{"formula": "N at the Σ3 (112)[1-10] symmetric tilt grain boundary in fcc Cu", "case": "most stable site, one solute atom per 0.63 nm²", "xc": "r2SCAN", "nearest Cu neighbor distance of the N solute [angstrom]": 1.95, "Bader charge on the N solute atom [e]": -1.22, "Voronoi atomic volume of segregated N [Å^3]": 7.8}
{"formula": "N at the coincidence interface of Cu(111) with Ta-terminated WC-type TaN(0001)", "case": "most stable site, one solute atom per 0.66 nm², matched at 4:3 surface cells, rotated by 30°, TaN strained by -0.6% and -0.6%", "xc": "r2SCAN", "remark": "an idealized interface, with no sites tried inside the TaN", "nearest Cu neighbor distance of the N solute [angstrom]": 1.90, "nearest Ta neighbor distance of the N solute [angstrom]": 2.03, "Bader charge on the N solute atom [e]": -1.52, "Voronoi atomic volume of segregated N [Å^3]": 9.0}